DFT results

r2SCAN run on orthorhombic Nd14Cu2P6S7(0 0 1) slab (Pmmm) finished: γ_surf = 0.55 J/m^2